* MgAl2O4 spinel (space group Fd-3m): G0W0 from r2SCAN, before the exciton calculated band gap by G0W0, before the exciton 8.74 eV
* LaAlH<sub>6</sub> (lanthanum aluminum hydride) (space group R-3m): r²SCAN energy of formation -0.43 eV/atom